DFT results

sample 3 of the Si/amorphous Ti0.50Si0.50 junction with Si replaced by Sb at site 4 of the film (neighbour shell of 7 Ti and 3 Si) by r2SCAN (VASP, relaxed) → segregation energy from the bulk 0.621 eV, shift of the electron barrier 0.00672 eV, volume added by the dopant 8.54 Å³
sample 4 of the Si0.5Ge0.5/amorphous Ti0.33(Si,Ge)0.67 junction with Si replaced by P at site 2 of plane 1 (neighbour shell of 2 Ti, 2 Ge and 2 Si) by r2SCAN (VASP, relaxed) → segregation energy from the bulk -0.881 eV, shift of the electron barrier -0.119 eV, volume added by the dopant 0.507 Å³